r2SCAN gives Sc$_4$GaSiN$_2$ (space group P$\bar{6}$m2) a nearest neighbours (Sc–N) of 2.22 Å, a nearest neighbours (Sc–Si) of 2.82 Å and a nearest neighbours (Sc–Ga) of 2.94 Å.

r2SCAN+U+rVV10 gives NiNpCl$_6$ (space group P$\bar{3}$1m) a nearest neighbours (Ni–Cl) of 2.43 Å and a nearest neighbours (Np–Cl) of 2.61 Å.

r2SCAN gives PdAu$_4$Zn (space group C2/m) a nearest neighbours (Au–Zn) of 2.80 Å, a nearest neighbours (Au–Au) of 2.81 Å and a nearest neighbours (Pd–Au) of 2.84 Å.

r2SCAN gives MgMn$_3$Ru$_3$P$_4$ (space group P$\bar{6}$m2) a nearest neighbours (Ru–P) of 2.34 Å, a nearest neighbours (Mn–P) of 2.44 Å and a nearest neighbours (Mg–P) of 2.75 Å.

r2SCAN predicts that BaCu$_2$F$_8$ (space group I422) has a nearest neighbours (Cu–F) of 1.75 Å and a nearest neighbours (Ba–F) of 2.67 Å.

r2SCAN+rVV10 gives Na$_3$YU$_2$Se$_6$ (space group C2/m) a nearest neighbours (Y–Se) of 2.88 Å, a nearest neighbours (U–Se) of 2.94 Å and a nearest neighbours (Na–Se) of 3.00 Å.

r2SCAN predicts that potassium tetraperoxoniobate(V) (space group I$\bar{4}$2m) has a nearest neighbours (O–O) of 1.48 Å, a nearest neighbours (Nb–O) of 2.00 Å and a nearest neighbours (K–O) of 2.67 Å.

r2SCAN+rVV10 gives Cs$_2$RbInP$_2$ (space group Ibam) a nearest neighbours (In–P) of 2.65 Å, a nearest neighbours (Rb–P) of 3.35 Å and a nearest neighbours (Cs–P) of 3.51 Å.

r2SCAN+rVV10 gives Rb$_2$PmHoS$_4$ (space group P2/m) a nearest neighbours (Ho–S) of 2.75 Å, a nearest neighbours (Pm–S) of 2.82 Å and a nearest neighbours (Rb–S) of 3.28 Å.

r2SCAN+rVV10 gives CsRbB$_2$Br$_8$ (space group P$\bar{3}$) a nearest neighbours (B–Br) of 2.02 Å, a nearest neighbours (Rb–Br) of 3.42 Å and a nearest neighbours (Cs–Br) of 3.83 Å.

r2SCAN+rVV10 predicts that SrYAuSe3 (space group Cmcm) has a nearest neighbours (Au–Se) of 2.58 Å, a nearest neighbours (Y–Se) of 2.91 Å and a nearest neighbours (Sr–Se) of 3.09 Å.

r2SCAN gives SrMg$_2$Zn$_4$ (space group I4/mmm) a nearest neighbours (Zn–Zn) of 2.53 Å, a nearest neighbours (Mg–Mg) of 2.86 Å and a nearest neighbours (Sr–Zn) of 3.14 Å.

r2SCAN+rVV10 gives Nb$_2$OF$_8$ (space group P2/c) a nearest neighbours (Nb–O) of 1.77 Å and a nearest neighbours (Nb–F) of 1.83 Å.

r2SCAN predicts that Ti$_5$Nb$_2$Au (space group I4/mmm) has a nearest neighbours (Ti–Au) of 2.81 Å, a nearest neighbours (Ti–Nb) of 2.81 Å and a nearest neighbours (Ti–Ti) of 2.81 Å.

r2SCAN predicts that Na2Cd2IrO6 (space group C2/m) has a nearest neighbours (Ir–O) of 1.94 Å, a nearest neighbours (Cd–O) of 2.28 Å and a nearest neighbours (Na–O) of 2.36 Å.

r2SCAN+rVV10 predicts that Ce(SO4)2·4H2O (space group Fddd) has a nearest neighbours (H–O) of 0.98 Å, a nearest neighbours (S–O) of 1.47 Å and a nearest neighbours (Ce–O) of 2.32 Å.